BaGa3In (I4mm) by r2SCAN => ⟨V_Bader⟩(Ba) 27.4 Å3, ⟨V_Bader⟩(In) 27.0 Å3, ⟨V_Bader⟩(Ga) 22.7 Å3
MnNiS4V (Imma) by r2SCAN => ρλ along the worst axis 92.2 ×10⁻¹⁶ Ω m², charge-current spin polarization Pj 84 %
CeLi3Np2S6 (C2/m) by r2SCAN => V/N 22.0 Å^3/atom
CuDy2S4Tl (Cmcm) by HSE06 (remark: 4f levels left out) => calculated energy band gap 1.70 eV
C12H9AuCl3N3 (P-1) by r2SCAN+rVV10 => average Bader charge of Au 0.82 e, average Bader charge of C 0.30 e, average Bader charge of N -1.34 e, average Bader charge of H 0.11 e, average Bader charge of Cl -0.46 e
LiTlNpBr5 (C2/c) by r2SCAN+U => magnitude of the spin contribution to the neptunium magnetic moment in the presence of SOC 3.65 μ_B, net spin magnetisation including spin-orbit coupling 3.88 μB per formula unit
PtTa2V (P42/mmc) by r2SCAN => minimum V–V interatomic distance 2.51 Å, minimum Ta–Ta interatomic distance 2.55 Å, dNN(Ta–Pt) 2.82 Å
Br4I2NpRb2 (C2/m) by r2SCAN+rVV10 => magnitude of the spin contribution to the neptunium magnetic moment in the presence of SOC 2.83 μ_B
Au2Ba8CuRh (P2/m) by r2SCAN => calculated energy gap including spin-orbit interaction 0.00 eV
Co2Ni5Rh5 (C2/m) by r2SCAN => electron occupation of the 3d subshell per cobalt atom 7.6, cobalt 3d band centre (filled states only, Fermi level at zero) -2.96 eV, electron occupation of the 3d subshell per nickel atom 8.7, nickel 3d band centre (filled states only, Fermi level at zero) -2.18 eV, electron occupation of the 4d subshell per rhodium atom 8.3, rhodium 4d band centre (filled states only, Fermi level at zero) -3.06 eV
C16H12N2O (P-1) by r2SCAN+rVV10 => density of states effective mass for electrons 2.9 m0, effective density of states in the conduction band at 300 K 1.2e+20 cm⁻³, energy separation to the next conduction band 0.04 eV, hole effective mass mh* 13 m0, density of states effective mass of holes 7.7 m0, Nv at 300 K 5.4e+20 cm⁻³
KCr(CO3)2 (R-3) by r2SCAN+U => energy above the ground-state hull 0.0 meV per atom, density ρ 2.93 g/cm^3